[GW (G₀W₀@PBE)] AlPSi (space group P3m1), -1.5% biaxial strain in the (0001) plane: calculated lowest direct band-gap energy E_dir = 2.737 eV
[DFT-PBEsol] BaO3Pd (space group P6_3mc): average volume per atom = 14.8 Å³ per atom
[DFT-HSE06] BaO8Ta2Ti (space group P-3m1): theoretical density = 5.489 g/cm3, mean distance to the closest neighbouring atom = 1.922 Å, a = 5.767 Å, cell parameter along the c axis = 7.091 Å, average of the 4 shortest interatomic distances from the Ta site = 1.842 Å
[MACE-MPA-0 (machine-learned potential)] Mo2Co3Ni (space group P-6m2): lowest ω_opt(Γ) (< 0 if imaginary) = 57.49 1/cm
[DFT-r2SCAN] BCu2GaTe4 (space group I-4), -1% uniaxial strain along [100]: average volume per atom = 24.3 Å³ per atom
[DFT-HSE06] Al2CuMo (space group P4/mmm): S-wave velocity of the polycrystalline material = 3.941 km/s, Debye temperature from elastic constants = 539.8 K
[DFT-HSE06] Au8HfZr3 (space group Immm): average volume per atom = 18.6 Å³ per atom
[OFR2] SiTa2 (space group I4/mcm), -2.4% biaxial strain in the (110) plane: calculated energy gap = 0.00 eV; vs experimental value: unstrained SiTa2 (I4/mcm): band gap = 0 eV (metallic, no gap)